DFT results

Within ωB97X-D3(BJ), gaseous ZnH(OH) (name: hydrido(hydroxo)zinc) is found to have a zero-point energy of 0.514 eV. Within ωB97X-D3(BJ), gaseous Mo(PMe3)⁺ (sextet, cation of: (trimethylphosphine)molybdenum) is found to have a zero-point energy of 3.140 eV. Within ωB97X-D3(BJ), gaseous HfF3(NH3)⁺ (singlet, cation of: amminetrifluorohafnium) is found to have a zero-point energy of 1.224 eV, a min. harmonic vib. freq. of 63 cm-1 and a highest normal-mode frequency (harmonic) of 3518 cm-1. Within ωB97X-D3(BJ), gaseous FeF(CO)2 (name: dicarbonylfluoroiron) (remark: a ground state's spin is unsure) is found to have a zero-point energy of 0.442 eV, a min. harmonic vib. freq. of 40 cm-1 and a highest normal-mode frequency (harmonic) of 2208 cm-1. gaseous SeO2Cl (name: chlorodioxoselenium) was studied in ωB97X-D3(BJ), where its zero-point energy equals 0.191 eV. Within ωB97X-D3(BJ), gaseous nOctSH⁺ (doublet, cation of: 1-octanethiol) is found to have a zero-point energy of 6.689 eV. gaseous TeO2Br2⁺ (doublet, cation of: dibromodioxotellurium) was studied in ωB97X-D3(BJ), where its zero-point energy equals 0.179 eV, its min. harmonic vib. freq. equals 46 cm-1 and its highest normal-mode frequency (harmonic) equals 943 cm-1. gaseous MnBr(CO) (name: bromo(carbonyl)manganese) was studied in ωB97X-D3(BJ), where its zero-point energy equals 0.224 eV, its min. harmonic vib. freq. equals 50 cm-1 and its highest normal-mode frequency (harmonic) equals 2085 cm-1. gaseous GeCl3(OtBu)⁺ (doublet, cation of: (tert-butoxy)trichlorogermane) was studied in ωB97X-D3(BJ) (remark: the ion is at best metastable), where its zero-point energy equals 3.506 eV. Within ωB97X-D3(BJ), gaseous RhF2⁻ (triplet, anion of: rhodium difluoride) is found to have a zero-point energy of 0.077 eV. Within ωB97X-D3(BJ), gaseous Ir(O2CH)3⁻ (doublet, anion of: tris(formato)iridium) is found to have a zero-point energy of 1.947 eV. Within ωB97X-D3(BJ), gaseous Ni(N2)⁺ (doublet, cation of: (dinitrogen)nickel) is found to have a zero-point energy of 0.202 eV.